LuIn2Ga in P4/mmm, +1.6% uniaxial strain along [100], other dimensions held by RPBE -> density of states within about 0.2 eV of the Fermi level 0.401 states/eV per atom, mean Fermi velocity 7.760 10⁵ m/s, uniaxial stress, positive in tension 1.518 GPa
Na2CoNiO4 in P-3m1, -1.6% biaxial strain in the (0001) plane by DFT-PBEsol -> volume 9 Å³ per atom
YScAlN3 in C2/m by MS2 -> hole mass (harmonic mean over directions) 0.416 m_e
orthorhombic CuTe by rev-vdW-DF2 -> density of states within about 0.2 eV of the Fermi level 0.358 states/eV per atom, mean Fermi velocity 7.103 10⁵ m/s, shear modulus (Hill average) 15.94 GPa, Young's modulus (Hill average) 40.41 GPa, Poisson's ratio (Hill average) 0.268